Computed values

Task: estimate the HSE06 on r2SCAN+rVV10 geometries result for the (10-10)-plane 180° domain wall of wz-Al0.833Mg0.083Hf0.083N (zigzag IDB* wall, 1 random configuration, cell size 216 sites) (remark: not checked against measurements; the path didn't fully converge).
Answer: mean barrier for the wall to move one step, held flat 351 mJ/m²